HISS gives an As vacancy near the Al2O3/In0.5Ga0.5As(001) interface with As termination (6.8 Å deep in In0.5Ga0.5As, measured from interface 1 (upper As-terminated (001) face of In0.5Ga0.5As against Al2O3), 2 Ga + 2 In neighbours) (remark: one site in one model; one charge is only metastable; includes a wider rearrangement of the stack; the same calculation in HSE06 missed its lab check) an E_t − E_v (-1/-2), In0.5Ga0.5As of 1.33 eV.